{"formula": "SrRu2GeAs", "sg": "I4mm", "xc": "MACE-MPA-0 (machine-learned potential)", "maximum phonon frequency at Γ (simulation cell) [cm^-1]": 249.1}